Simulation summary

With ωB97M-V/SMD//B3LYP-D4 with no outer waters, we obtain for [LaCl(H2O)7]²⁺(aq) (square antiprism, S = 0) a La–Cl Wiberg bond index of 0.58, a smallest La–O(water) Wiberg bond index (WBI) of 0.24 and a maximum La–OH₂ Wiberg bond index of 0.27.